Simulation summary

orthorhombic C2N2Te3 (space group Pnma), at 0.5 GPa
functional: r2SCAN+rVV10
m_e*: 0.60 m_0